compound & case & functional & remark & apsis of the collision at 1000 eV [angstrom] & apsis of the collision at 3000 eV [angstrom] \\
\hline
isolated system of one neutral potassium atom and one neutral tellurium atom & lowest-energy state found, zero impact parameter, as a function of c.m. collision energy & scalar-relativistic Hartree-Fock & not checked against measurements & 0.605 & 0.4097 \\